Simulation summary

compound & symmetry & system & method & work function [eV] \\
\hline
TmNiB4 & Pbam & (100) surface, ending in B over TmNiB2, B, B and TmNiB & r²SCAN & 4.51 \\
β-PaH$_{3}$ (100) & Pm$\bar{3}$n & terminated by a half-occupied layer of H over Pa & r²SCAN & 2.84 \\
rhombohedral Nb$_{6}$Sr$_{7}$O$_{21}$ (0001) & R$\bar{3}$ & terminated by Sr over 3 O & r²SCAN & 2.32 \\
tetragonal AlCo$_{4}$Mn$_{3}$ (001) & I4/mmm & terminated by 2 Co over 2 Mn & r²SCAN & 4.21 \\
tetragonal Cr$_{2}$CaP$_{2}$ (101) & I4/mmm & terminated by P over Cr & r²SCAN & 4.51 \\
hexagonal NiYP (10$\bar{1}$4) & P6$_{3}$/mmc & terminated by NiP over 2 Y & r²SCAN & 3.56 \\
Ni4N & Pm-3m & (100) surface, ending in Ni2N over 2 Ni & r²SCAN & 5.04 \\
FePd7 & I4/mmm & (101) surface, ending in Pd over Pd and Fe & r²SCAN & 4.74 \\
Sm2Co7B3 & P6/mmm & (10-11) surface, ending in Co (out of CoB) over Sm & r²SCAN & 3.82 \\
monoclinic ordered Y$_{3}$GeTe$_{1.5}$S$_{0.5}$ (11$\bar{2}$) & C2/m & terminated by 3 Y over Ge$_{2}$Te$_{3}$S & r²SCAN+rVV10 & 3.26 \\
B2 MgDy (111) & - & terminated by a half-occupied layer of Mg over Dy & r²SCAN & 3.05 \\
rock salt HoSe (110) & Fm$\bar{3}$m & terminated by a half-occupied layer of HoSe over HoSe & r²SCAN & 2.50 \\